First-principles data

HSE06 predicts that the cesium gold telluride CsAuTe [No. 51] has an assured electron density-of-states effective mass (HSE06) of 0.43 m_e.

HSE06 predicts that Ba2ZnWO6 [Fm-3m] has an assured electron density-of-states effective mass (HSE06) of 3.63 m_e and a smallest vertical energy difference, up to 5 eV, between the electron band and the next band near the conduction band edge in HSE06 of 0.59 eV.